According to DFT (r2SCAN), Zr5HfN6 (P-1, no. 2) has a N(E) within ~0.4 eV of E_F of 0.313 states/eV per atom.

At the PET-MAD-S 1.6 (machine-learned potential) level, In4SbP3 (P-43m) shows a bulk modulus B_0 of 59 GPa.

At the DFT-PBE level, a neutral vacancy on the Ti sublattice (site 3 of 4) in Al11NiTi4 (P4mm, no. 99) (32-atom host supercell, chemical potentials taken from the elemental phases) shows an E_f of 1.25 eV.

According to DFT-PBEsol, PbHfSi4N8 (R3m, no. 160) has an average volume per atom of 10.5 A^3/atom.

When ZnO (P63mc) is measured, the electron affinity is 4.4 eV (approximate value). At the HSE06@PBE level, zinc-blende ZnO (110) (11.5 Å thick film) shows a conduction band minimum below the vacuum level of 4.87 eV.

At the DFT-PBEsol level, ordered In0.6Ga0.2Al0.2As (11-20) (R3m, no. 160) (8.4 Å thick film) shows a VBM depth below vacuum of 5.04 eV.

According to DFT-PBEsol, a Sb substitutional on Te in AlNaSTe (Pmm2, no. 25) (1 in every 8 substituted) has a substitution energy of 0.92 eV.

According to DFT-PBE, SnSiGeC (Imm2, no. 44) has a N(E) within ~0.4 eV of E_F of 0.328 states/eV per atom and a maximum zone-centre phonon frequency ω_max of the modelled cell of 784.1 1/cm.